We ran r2SCAN+rVV10//rev-vdW-DF2 on the reaction of Ru(CH₂CHCHCH₂)* with O* forming Ru* and CH₂CHCHCH₂O* on Ru(10-15) (remark: the same calculation in rev-vdW-DF2 missed its lab check; an earlier saddle may be higher) and found that its activation energy relative to the separately adsorbed reactants is 2.64 eV.
We ran RPBE//rev-vdW-DF2 on the reaction Al(CH3)2* + MoO2Br2* → Al(CH3)2Br* + MoO2Br* on Mo(111) (remark: the barrier may be too low, as DFT didn't follow the whole path) and found that its activation energy relative to the separately adsorbed reactants is 0.60 eV.